DFT results

- Zr5Ti4Ir4 [I4/m, no. 87], (110) surface plane, 22.4 Å thick layer: r²SCAN theoretical E_g 0.0 eV
- PdZn5 [Cmmm, no. 65], (010) surface plane, 17.3 Å thick layer: r²SCAN theoretical E_g 0.0 eV